crystal	symmetry	theory	ρλ along the worst axis [×10⁻¹⁶ Ω m²]
Sr-Rh-Bi compound Sr₆RhBi₂	P6̄2m	r2SCAN+rVV10	209
Y-Hf-Ga compound YHf₂Ga₄	I4/mmm	DFT-r2SCAN	18.0
Mg-Rh-Pd compound Mg₅Rh₄Pd	P4/mmm	DFT-r2SCAN	16.8
Sr-Ir-Al compound SrIr₃Al₂	P6/mmm	DFT-r2SCAN	20.0
Mg2Pd3Al9	C2/c	DFT-r2SCAN	39.4
Ti3V2Ga3	Immm	DFT-r2SCAN	69.6
Ti-V-Mo compound TiVMo₁₄	Cmmm	DFT-r2SCAN	9.35
Sc-Pd-Au compound Sc₂Pd₃Au₄	C2/m	DFT-r2SCAN	17.1
lanthanum telluride La₅Te₇	C2/m	r2SCAN+rVV10	351
Sc5AsSe5	C2/m	DFT-r2SCAN	29.9
Ca-Mg-Ag compound Ca₂MgAg₂	P4/mbm	DFT-r2SCAN	15.6
calcium ruthenium carbide CaRu₂C₂	Fddd	DFT-r2SCAN	47.1